Simulation summary

Within r2SCAN meta-GGA, BaBiBO4 [P21/m] is found to have a specific heat at constant volume at 298 K of 0.299 kJ/(kg K). Nb3Sb2Te5 [I-43m] (at 600 K) was studied in r2SCAN meta-GGA, where its upper cut-off frequency enclosing 50% of the integrated spectral thermal conductivity κ(ω) for 100 nm grains equals 59 cm^-1 and its upper cut-off frequency enclosing 90% of the integrated spectral thermal conductivity κ(ω) for 100 nm grains equals 114 cm^-1. Within HSE06 with spin–orbit coupling, holes in the valence band of Ga₂Al₂As₂O₉ [Pbam, no. 55] is found to have a Seebeck coefficient at 900 K and a carrier concentration of 1e+18 cm⁻³ of 834 μV K⁻¹, a Seebeck coefficient at 900 K and a carrier concentration of 1e+19 cm⁻³ of 636 μV K⁻¹, a Seebeck coefficient at 900 K and a carrier concentration of 1e+20 cm⁻³ of 437 μV K⁻¹ and a Seebeck coefficient at 900 K and a carrier concentration of 1e+21 cm⁻³ of 236 μV K⁻¹. RbZn(HSeO₃)₂Cl [P2/c, no. 13] was studied in r2SCAN meta-GGA, where its averaged Rb self-IFC equals 34 N/m, its averaged Zn self-IFC equals 138 N/m, its averaged H self-IFC equals 218 N/m, its averaged Se self-IFC equals 553 N/m, its averaged Cl self-IFC equals 51 N/m and its averaged O self-IFC equals 279 N/m. Within r2SCAN meta-GGA, Gd3WO6Cl3 [P63/m] is found to have a phonon cutoff frequency of 796 cm^-1, an arithmetic mean of the phonon frequencies of 295 cm^-1, a first-moment Debye temperature of 567 K, a width of the largest phonon bandgap of 84 cm^-1, a zero-point energy of 54.9 meV/atom and a specific heat at constant volume at 298 K of 0.309 kJ/(kg K). K₂MnCl₆ [Fm-3m, no. 225] was studied in r2SCAN+U and HSE06, where its maximum polar LO phonon wavenumber equals 373 cm^-1. Within r2SCAN+U, LuMoO₄ [C2/c, no. 15] (calculated at 600 K) is found to have a third-order anharmonic force in classically sampled thermal configurations as a percent of the harmonic force of 21, a percentage of the inverse lifetime of heat-carrying phonons due to four-phonon collisions of 9 and a Wigner coherence term as a percentage of total κ_L of 16. Within r2SCAN+rVV10, GeAsP [P21] is found to have a square root of the a-axis mean-square displacement of P at 298 K of 0.094 angstrom, a root mean square displacement (RMSD) of P along the crystallographic b axis at 298 K of 0.094 angstrom and a root mean square atomic displacement (P, ∥ c, 298 K) of 0.129 angstrom.